We ran rev-vdW-DF2//r²SCAN+rVV10 on the reaction O-GeCl3* + NH3 → O-GeCl2(NH2)* + HCl (co-reactant's ligand exchange; following O-H* + GeCl4 → O-GeCl3* + HCl; the grafted Ge is bonded to one O of the surface) on α-cristobalite SiO₂(101) with a single-silanol density of 4.9 nm⁻² (1.63 nm² supercell) (remark: not checked against measurements) and found that its adsorption energy before reaction (negative if bound) is -0.82 eV, its reaction energy (from the separated reactants to the separated products) is 0.19 eV, its reaction energy (from the separated reactants to the adsorbed products, before desorption) is -0.27 eV and its desorption energy of the gaseous product is 0.46 eV.

We ran ωB97M-V//r²SCAN+rVV10 on the reaction SiH3CH3(g) + H* → SiH2CH3* + H2(g) (exchange with a surface group; the two bonds swap partners) at a surface Ge atom on H-passivated Ge(111) (1.25 nm² surface cell) (remark: not checked against measurements) and found that its adsorption energy before reaction (negative if bound) is -0.22 eV, its reaction energy (from the separated reactants to the separated products) is -0.31 eV, its reaction energy (from the separated reactants to the adsorbed products, before desorption) is -0.35 eV and its desorption energy of the gaseous product is 0.04 eV.

We ran r²SCAN+rVV10 on the reaction SiH2Cl2(g) → SiHCl2* + H* (dissociative adsorption) at two top atoms that face each other across a trough (bare Si and bare Si) on otherwise H-terminated Si(110) (1.25 nm² surface cell) (remark: not checked against measurements) and found that its adsorption energy before reaction (negative if bound) is -0.28 eV and its reaction energy (from the separated reactants to the product) is -2.33 eV.